Simulation summary

Compound; Symmetry; Case; measured; Theory; Remark; ΔEf [eV/atom]
CMo₂; P3̄m1, #164; -; CMo2 (phase not stated): formation enthalpy -10.9 kcal/mol (298 K); DFT-PBEsol; -; -0.13
BaSrMgZnSi₂; Pm, #6; 2/2 superlattice; -; DFT (LDA); doubtful: it includes the strain energy of another functional's geometry; -0.39
Ta₄WRu₃; P4/mmm, #123; -; -; r2SCAN+SOC; -; -0.34
Ta₂Si; I4/mcm, #140; -; formation enthalpy -30.7 kcal/mol (298 K); rMS-RPBEl; doubtful: it includes the strain energy of another functional's geometry; -0.53
Rb2K2ZnCdPbSn; Cm; 1 + 1 superlattice; -; DFT-HSE06; -; -0.18
Sr₂Ag₂AsBi; P3m1, #156; -; -; PET-MAD-S 1.6 (machine-learned potential); -; -0.79
In2GaAlAs4; Cm; -; -; PET-OMAD-S (machine-learned potential); -; -0.26
CdNiSn2N4; I-4; 1 + 1 superlattice; -; vdW-DF2; doubtful: it includes the strain energy of another functional's geometry; 0.31
CoPb₂; I4/mcm, #140; -; -; MS-PBEl; doubtful: it includes the strain energy of another functional's geometry; 0.32
Rh₂PtTi₄; R3̄m, #166; -; -; r2SCAN-L; doubtful: it includes the strain energy of another functional's geometry; -0.58
NbSe₂H; R3m, #160; -; -; r2SCAN+D3(BJ); -; -0.88
ZnPd₃; P6₃/mmc, #194; -; -; SevenNet-l3i5 (machine-learned potential); -; -0.32
MoWO6; P3; 2 + 2 superlattice; -; DFT-PBEsol; -; -2.03
Pt₆SnPb; Fm3̄m, #225; 1/1 superlattice; -; DFT-HSE06; doubtful: it includes the strain energy of another functional's geometry; -0.41
MgCo₂Zn₃Sn₂; P3m1, #156; -; -; AM05; doubtful: it includes the strain energy of another functional's geometry; -0.06
Hg₂SnGeP₄; I4̄, #82; -; -; DFT-r2SCAN; -; 0.00